Computed values

| crystal | case | theory | remark | N 1s chemical shift relative to the same atom in the absence of the defect [eV] | initial-state contribution to the N 1s core-level shift relative to the same atom without the defect [eV] | screening part of the defect-induced N 1s core-level shift (same atom, with vs. without the defect) [eV] |
|---|---|---|---|---|---|---|
| polar-oriented GaN with Si₃N₄ overlayers | N atom (bonded to 4 Si at 1.86 to 1.95 Å; 3.2 Å from the defect's centre; 3.8 Å into the amorphous Si3N4 from the interface at the Ga face (0001) of GaN) at an N vacancy (charge +1; 5.3 Å into the amorphous Si3N4 from the interface at the N face (000-1) of GaN) in a stack | PBEsol ΔSCF on HSE06 geometries | atoms' shifts narrowly missed their lab check; one small model of the interface; includes a wider rearrangement of the stack; atoms move off their sites; a bond of the stack has broken | 1.58 | 1.83 | -0.25 |